Calculated properties

P replacing Si at a (011) twin boundary in NiSi (MnP-type) (boundary loaded with 1.51 solute atoms per nm²) was studied in DFT (PBEsol) (remark: not checked against measurements), where its segregation energy relative to the equivalent site in bulk NiSi (negative if bound), most stable site equals -0.10 eV.